DFT results

compound; space group; system; functional; result
NiMgGe; P4/nmm; -; r²SCAN; enthalpy of formation -0.33 eV atom⁻¹
HfNbC2; R-3m; (11-20) plane strained biaxially by +3%, remaining dimensions unchanged; r²SCAN; ρ(300 K) 35.0 uOhm cm